| compound | space group | system | functional | remark | result |
|---|---|---|---|---|---|
| Ruddlesden-Popper Ba2ZrO4 | I4/mmm | (100) surface, 4.2 Å film | PBEsol | - | E_vac − E_CBM 1.0 eV |
| Y4PtIn3 | P4/mmm | - | OFR2 | - | D(E) averaged from about 0.4 eV below to about 0.4 eV above E_F 0.617 states/eV per atom |
| monoclinic Ga2Ag2SSe3 | No. 5 | Al on the Ga site, substituted fraction x = 1/8 | r2SCAN | - | cell length a 12.27 Å; b-axis length 6.017 Å; cell parameter along the c axis 5.878 Å; average nearest-neighbor distance at the 4-coordinate dopant site 2.366 Å; relative change in mean atomic volume -0.260 % |
| WRhPt | I4mm | - | PBEsol | - | calculated bandgap 0.0 eV |
| LaFe | P63/mmc | neutral Fe vacancy (site 1 of 2), 32-atom cell, Fe-rich | SevenNet-l3i5 (machine-learned potential) | doubtful: it relaxed to a cell whose proportions differ from the given one's by over 8% | E_form 1.0 eV |
| tetragonal Al8Mn4Y | No. 139 | neutral Mn vacancy, 26-atom cell, chemical potentials of the pure elements | r²SCAN+rVV10 | - | E_form 1.7 eV |
| tetragonal Fe4RuTi5 | No. 123 | (110) slab, 4.2 Å thick | HSE06 | - | calculated bandgap 0.0 eV |
| monoclinic Sn3Hf2Se10 | No. 12 | - | SG4 | - | calculated bandgap 0.0 eV |
| rhombohedral Ni3Co2 | No. 166 | (0001) slab, 10.0 Å thick | r²SCAN+rVV10 | - | net spin moment 1.2 μ_B/atom |
| triclinic WLuO4Cl | No. 2 | Te on the Cl site, substituted fraction x = 1/4 | PBEsol | - | total spin magnetic moment of the cell 1 μB; maximum local spin moment 0.579 μB |
| tetragonal RuLa2Ca2 | No. 123 | neutral Ca vacancy (12-fold site), calculated in a cell of 30 atoms | HSE06 | - | D(E) averaged from about 0.4 eV below to about 0.4 eV above E_F 0.770 states/eV per atom |
| monoclinic AlOsO4 | No. 14 | - | SCAN | - | maximum local spin moment 0.735 μB |
| TiSn3S7Se | Pm | sheet, 2 layers | rev-vdW-DF2 | doubtful: the gap is so narrow that the bands may be crossed or inverted | calculated E_g (direct) 0.624 eV |
| Sr6ZnBi2 | P31m | neutral Sr vacancy (11-fold site), 27-atom cell | r2SCAN | - | average displacement of first-nearest-neighbor atoms away from the defect site -0.076 Å; largest displacement of a host atom 0.736 Å |
| tetragonal RhCrTi2 | No. 123 | - | LDA | without LO-TO splitting | maximum zone-center phonon frequency (no LO-TO splitting) 344 1/cm |
| orthorhombic Co2Sc7Se2 | No. 44 | (010) slab, 20.7 Å thick | r2SCAN | - | average nearest-neighbor distance 2.594 Å; film thickness t from the outermost nuclear positions 19.36 Å; minimum nearest-neighbour distance 2.407 Å |